Simulation summary

compound  space group  case  functional  remark  highest Γ-point phonon frequency [1/cm]
NiAs-type aluminum phosphide  No. 194  at 8 GPa  GFN1-xTB (tight binding)  without LO-TO splitting  306
MgMn6Se5Te2  No. 160  -  MACE-MPA-0 (machine-learned potential)  not the ground state; without LO-TO splitting  291
Na3ZnF6  No. 12  -  PBEsol  without LO-TO splitting  453
SrIn2H2  No. 164  -  PET-OMAD-S (machine-learned potential)  without LO-TO splitting  1088